1. rhombohedral NaTiO$_{2}$ (R-3m, #166), cell parameters taken from NaScO$_{2}$: PBEsol mean distance to the nearest neighbour 2.193 Å, mean distance from the Ti site to its 6 nearest neighbours 2.107 Å
2. tetragonal ordered Sc$_{0.25}$In$_{0.5}$Al$_{0.25}$N (P-42m, #111): PBEsol mean electronic relative permittivity 6.800, long-wavelength refractive index (mean over directions) 2.608
3. RuCuAl4 (I422), +0.5% uniaxial strain along [110]: SevenNet-l3i5 (machine-learned potential) energy relative to the unstrained cell 0.113 meV/atom, uniaxial stress, positive in tension 0.457 GPa
4. Cd4Se3Te (P3m1), -3% uniaxial strain along [0001]: PBEsol computed smallest direct gap 0.179 eV